Computed values

Compound; Case; Functional; Remark; Result
amorphous InGaZnO4 quenched at 3 K/ps; "O atom (bonded to 1 Ga and 2 Zn; 2.72 Å from the defect) at an O vacancy (charge +2; the missing O was bonded to 2 Ga and 1 Zn; nearest metals Ga at 1.9 Å, Ga at 2.0 Å, Zn at 2.7 Å, Zn at 2.8 Å and Zn at 3.2 Å)"; DFT (r2SCAN); "such values missed their lab check; a learned potential made the glass"; "¹⁷O quadrupolar coupling constant C_Q 5.33 MHz; η_Q 0.49"
amorphous SiO2 with 4.1 OH per 100 Å² of surface; "reaction [C2H3O2]* + MoO2Br2 → Br* + [C2H3O2]MoO2Br at a full inhibitor layer of acetic acid (bound by AcOH + OH* → C2H3O2* + H2O; 3.4 per nm²), less one molecule per cell,, 1.45 nm² cell"; rev-vdW-DF2//r²SCAN+rVV10; "not checked against measurements; one patch of a glass that a learned potential made; the slab has a lower form"; "TS energy relative to separated reactants 1.06 eV; activation energy from the adsorbed state 1.68 eV; reaction energy from the separated reactants to the adsorbed products -0.18 eV; reaction energy from the separated reactants to the separated products 0.44 eV"